First-principles data

Formula  Space group  Case  Functional  Remark  Result
Ti2GaN MAX phase  -  Cr replacing Ga, 1 in 8  PBEsol+DMFT  -  largest lasting magnetic moment of any d shell in the paramagnetic regime 3.817 μB; largest instantaneous d-shell magnetic moment 4.012 μB
MnRh5Cu2  I4/mmm  -  PBEsol+DMFT  -  largest lasting magnetic moment of any d shell in the paramagnetic regime 2.828 μB; largest instantaneous d-shell magnetic moment 3.241 μB
Sr2CoWO6  I4/m  (100) surface, 11.0 Å film  PBEsol+DMFT  not the ground state  largest lasting magnetic moment of any d shell in the paramagnetic regime 2.855 μB; largest instantaneous d-shell magnetic moment 2.889 μB
FeCo4Pt  -  (10-10) surface slab, about 10 Å thick, with Mn for the outermost Co  PBEsol+DMFT  -  largest lasting magnetic moment of any d shell in the paramagnetic regime 3.823 μB; largest instantaneous d-shell magnetic moment 3.927 μB
Ti4Ta3NbC8  P-1  neutral Ti-on-Ta antisite (site 1 of 2), 32-atom cell  PBEsol+DMFT  -  largest lasting magnetic moment of any d shell in the paramagnetic regime 0.078 μB; largest instantaneous d-shell magnetic moment 1.647 μB
NiAs-type cobalt monoantimonide  P63/mmc  -  PBEsol+DMFT  -  largest lasting magnetic moment of any d shell in the paramagnetic regime 0.144 μB; largest instantaneous d-shell magnetic moment 1.354 μB; ratio of the quasiparticle effective mass to the band mass 1.354
CaRhIn4  Pmma  Sn replacing In (next to 2 Ca, 8 In and 2 Rh), 1 in 16  PBEsol+DMFT  -  largest lasting magnetic moment of any d shell in the paramagnetic regime 0.035 μB; largest instantaneous d-shell magnetic moment 1.124 μB
BaVN3  Cmcm  -  PBEsol+DMFT  -  largest lasting magnetic moment of any d shell in the paramagnetic regime 0.069 μB; largest instantaneous d-shell magnetic moment 1.629 μB
Ni5Al  Cmmm  Pt replacing Ni (site 2 of 3), 1 in 30  PBEsol+DMFT  -  largest lasting magnetic moment of any d shell in the paramagnetic regime 0.200 μB; largest instantaneous d-shell magnetic moment 1.022 μB
Zr2Ti2CrN5  R3m  -  PBEsol+DMFT  -  largest lasting magnetic moment of any d shell in the paramagnetic regime 2.384 μB; largest instantaneous d-shell magnetic moment 2.741 μB
Ti2CF2 MXene  -  ultrathin sheet, 3 layers  PBEsol+DMFT  -  largest lasting magnetic moment of any d shell in the paramagnetic regime 0.121 μB; largest instantaneous d-shell magnetic moment 1.474 μB; ratio of the quasiparticle effective mass to the band mass 1.203
CrFe3Sb4  P-3m1  Bi substituting for Sb (next to 3 Cr and 3 Fe), 1 in 16  PBEsol+DMFT  -  largest lasting magnetic moment of any d shell in the paramagnetic regime 3.527 μB; largest instantaneous d-shell magnetic moment 3.748 μB